{"compound": "orthorhombic VW2GeSi5", "space_group": "Fmm2, orthorhombic", "system": "(100) surface plane, film thickness 6.8 Å", "method": "HISS", "remark": "doubtful: it includes the strain energy of another functional's geometry", "surface energy [J/m2]": 2.24}
{"compound": "cubic SrTiO3", "space_group": "Pm-3m, cubic", "method": "HSE", "calculated widest gap near the Fermi level [eV]": 3.295, "calculated gap between filled and empty levels [eV]": 3.295, "expt.": "band gap 3.2 eV (bulk)"}
{"compound": "HfTiV2N4", "space_group": "R3m", "method": "r²SCAN", "volume [Å³/atom]": 9.6}
{"compound": "triclinic Mg2Pb4S3Se3", "space_group": "P1, triclinic", "method": "HSE", "calculated widest gap near the Fermi level [eV]": 1.014, "calculated gap between filled and empty levels [eV]": 1.014}
{"compound": "orthorhombic ZrRuAl", "space_group": "Cmcm, orthorhombic", "system": "V_Ru⁰, 36-atom cell, chemical potentials of the pure elements", "method": "GGA-PBEsol", "formation energy [eV]": 2.27}
{"compound": "tetragonal CaBiO2I", "space_group": "I4mm, tetragonal", "system": "(100) surface plane, film thickness 9.9 Å", "method": "r²SCAN", "surface energy [J/m2]": 0.78}
{"compound": "cubic Zr3Al2O", "space_group": "P4_132, cubic", "system": "(001) surface plane, film thickness 3.7 Å", "method": "HSE", "remark": "doubtful: this k-mesh is coarse for a metal", "work function [eV]": 3.33}
{"compound": "HfRhGe", "space_group": "P-62m", "system": "(10-10) surface, 11.3 Å film", "method": "GGA-PBEsol", "surface energy [J/m2]": 2.48}
{"compound": "monoclinic Ag2MnCr2S6", "space_group": "C2/m, monoclinic", "method": "r²SCAN", "shortest distance between two atoms [Å]": 2.355}
{"compound": "tetragonal Nb2MnSi2", "space_group": "P4/mbm, tetragonal", "system": "(100) surface plane, film thickness 9.5 Å", "method": "PBEsol+DMFT", "remark": "not the ground state", "largest lasting moment of a d shell in the paramagnet [μB]": 3.326, "largest instantaneous moment of a d shell [μB]": 3.532}
{"compound": "Ni2PtF8", "space_group": "C2/m", "system": "(001) surface, 4.2 Å film", "method": "GAM", "remark": "not the ground state", "net magnetic moment [μB/atom]": 0.36}
{"compound": "orthorhombic CsPS3", "space_group": "Immm, orthorhombic", "system": "As_S (5-fold site), 1 of 18 replaced", "method": "GGA-PBEsol", "remark": "doubtful", "calculated widest gap near the Fermi level [eV]": 0.702}
{"compound": "tetragonal Ti2VCN2", "space_group": "I4/mmm, tetragonal", "system": "Mo_V, 1 of 5 replaced", "method": "BLYP", "remark": "doubtful: it includes the strain energy of another functional's geometry", "substitution energy [eV]": 1.20}
{"compound": "trigonal BaSbAs", "space_group": "P3m1, trigonal", "system": "Ni_As, 1 of 9 replaced", "method": "HSE", "density of states within about 0.4 eV of the Fermi level [states/eV per atom]": 0.311}
{"compound": "monoclinic V4Rh", "space_group": "C2/m, monoclinic", "system": "(001) surface plane, film thickness 7.9 Å", "method": "HISS", "density of states within about 0.2 eV of the Fermi level [states/eV per atom]": 0.633}
{"compound": "monoclinic SnPtS3Se", "space_group": "Cm, monoclinic", "system": "sheet, 2-layer slab", "method": "HSE06+D3(BJ)", "remark": "doubtful", "electron affinity [eV]": 4.69}
{"compound": "orthorhombic Pd3Ge", "space_group": "Pnma, orthorhombic", "system": "(010) surface plane, film thickness 7.8 Å", "method": "HSE", "density of states within about 0.2 eV of the Fermi level [states/eV per atom]": 0.330}
{"compound": "tetragonal TiNb2Ga4", "space_group": "I4/mmm, tetragonal", "system": "V_Ti⁰, 28-atom cell, chemical potentials of the pure elements", "method": "MACE-MPA-0 (machine-learned potential)", "formation energy [eV]": 1.29}
{"compound": "pyrite-type SiN2", "system": "Co_Si, 1 of 16 replaced", "method": "GGA-PBEsol", "net spin moment of the cell [μB]": 1, "largest spin moment on one atom [μB]": 0.640}
{"compound": "ZnVO3", "space_group": "Pnma", "method": "GGA-PBEsol", "density of states within about 0.4 eV of the Fermi level [states/eV per atom]": 0.433, "spin polarisation near the Fermi level [%]": 82.94, "largest spin moment on one atom [μB]": 0.852}
{"compound": "kyanite (Al2SiO5)", "system": "Au_Al (site 4 of 4), 1 of 8 replaced", "method": "DD-r2SCANH", "remark": "doubtful", "calculated widest gap near the Fermi level [eV]": 4.075, "expt.": "undoped Al2SiO5 (kyanite, P-1): band gap 9.4 eV (300 K, normal-incidence specular reflectance)"}
{"compound": "orthorhombic Fe2NiB2", "space_group": "Immm, orthorhombic", "method": "GGA-PBEsol", "net magnetic moment [μB/atom]": 0.73}
{"compound": "orthorhombic WRh3", "space_group": "Pmmn, orthorhombic", "system": "(001) surface plane, film thickness 14.2 Å", "method": "TM", "remark": "doubtful: it includes the strain energy of another functional's geometry", "surface energy [J/m2]": 3.03}
{"compound": "monoclinic CoCrP2", "space_group": "P2_1/m, monoclinic", "system": "Fe_Co, 12.5% Fe-doped", "method": "r2SCAN+rVV10", "density of states within about 0.4 eV of the Fermi level [states/eV per atom]": 0.642}